crystal & symmetry & system & theory & remark & work function Φ [eV] \\
\hline
cubic Br₆Cs₂U & Fm3̄m, #225 & (111) surface, film 6.4 angstroms in thickness & PBEsol & doubtful & 3.91 \\